Task: estimate the r2SCAN+rVV10//rev-vdW-DF2 result for WCl<sub>2</sub> (tungsten(II) chloride) (Cmce) (remark: not checked against measurements).
Answer: harmonic formation enthalpy at 298 K relative to solid W and gaseous Cl<sub>2</sub> at 1 bar -0.937 eV per atom